RPBE run on interstitially dissolved carbon at the asymmetric 22° boundary between (10 -9 -1 7) and (5 -11 6 7) facing planes in hcp ruthenium, site ranked 31 of 101 by stability with a machine-learned interatomic potential (1 = most stable), 0.84 solute atoms/nm² (remark: not checked against measurements; the solute changed the boundary's structure) finished: segregation energy from its most stable site in bulk Ru (negative if bound) = -1.09 eV